At the r²SCAN level, Cu3CdTi4O12 (No. 204) shows a formation energy from the elements of -2.33 eV/atom. At the r²SCAN level, RhPd6Au (P4/mmm) shows an elastic stiffness C11 of 241 GPa, an elastic stiffness C12 of 158 GPa, an elastic stiffness C13 of 158 GPa, an elastic stiffness C33 of 238 GPa, an elastic stiffness C44 of 81.6 GPa and an elastic stiffness C66 of 81.5 GPa. At the r²SCAN level, Ti2Au3Zn (No. 164) shows a ρλ along the worst axis of 22.3 ×10⁻¹⁶ Ω m² and a current spin polarization of -20 %. According to r²SCAN, ZrNb2Si (No. 63) has a λ_dip (reflectance) of 440 nm and a reflectance at the dip of 46 %. According to r²SCAN, Fe2RhPd5 (No. 55) has an iron 3d occupation number per atom of 6.4, an occupied Fe 3d band center relative to the Fermi level of -3.93 eV, a rhodium 4d occupation number per atom of 8.3, an occupied Rh 4d band center relative to the Fermi level of -2.44 eV, a palladium 4d occupation number per atom of 9.3 and an occupied Pd 4d band center relative to the Fermi level of -3.10 eV. According to r²SCAN, Pd8CuSb2 (No. 71) has a mean Bader charge on palladium atoms of -0.20 e, a mean Bader charge on copper atoms of 0.25 e and a mean Bader charge on antimony atoms of 0.69 e. According to r2SCAN+rVV10, CsK2InP2 (No. 72) has an energy above the hull (EAH) of 54 meV/atom, an energy of cohesion of 2.56 eV/atom and a crystallographic density Dx of 3.18 g/cm^3. According to r²SCAN, LaCo2In (No. 51) has a density of states at the Fermi energy of 0.71 per eV per atom.